First-principles data

1. rutile SnO2, interstitial hydrogen atom paired with tin-site tantalum: hybrid DFT (HSE06) (remark: shallow levels aren't counted) only stable charge state 2 e
2. hexagonal GaN, gallium-site tin paired with gallium-site scandium: hybrid DFT (HSE06) (remark: shallow levels aren't counted) only stable charge state 1 e